DFT results

triclinic Rb<sub>2</sub>Sb<sub>4</sub>S<sub>7</sub> (P-1) by r2SCAN+rVV10 → C45 -1.2 GPa, C46 3.5 GPa, C56 0.1 GPa
MgZr4(PO4)6 (Pc) by r2SCAN → E above hull 6 meV atom⁻¹, E<sub>coh</sub> per atom 6.19 eV atom⁻¹, mass per unit volume 3.21 g/cm^3
hexagonal Sc<sub>2</sub>VFe<sub>3</sub> (P6<sub>3</sub>/mmc) by r2SCAN → ε′(633 nm) -0.08, optical dielectric constant (imaginary part, 633 nm) 21
hexagonal Mg<sub>3</sub>Al (P6<sub>3</sub>/mmc) by r2SCAN → formation enthalpy 0.01 eV atom⁻¹
triclinic Bi<sub>2</sub>CdCoO<sub>6</sub> (P1) by HSE06 → calculated minimum direct band gap 1.92 eV, calculated energy gap including spin-orbit interaction 1.77 eV
hexagonal ScCr<sub>6</sub>Si<sub>6</sub> (P6/mmm) by r2SCAN (remark: metallic, and in good metals electrons carry most of the heat) → B/G 1.50, v<sub>l</sub> 8.59 km/s, transverse acoustic velocity 5.10 km/s, average acoustic velocity 5.65 km/s, Debye temperature θ<sub>D</sub> 719 K, κ<sub>min</sub> 1.9 W m-1 K-1
Sr2ZnNi2(PO4)4 (P1) by HSE06 → calculated E<sub>g</sub> 1.39 eV
monoclinic Au<sub>4</sub>SnSb (C2/m), 121Sb Mössbauer resonance by r2SCAN → antimony isomer shift referenced to InSb -2.98 mm/s, nuclear quadrupole coupling constant of antimony 1.20 mm/s, EFG tensor eigenvalue V<sub>zz</sub> for Sb -2.73 ×10²¹ V/m², quadrupole asymmetry parameter for antimony 0.73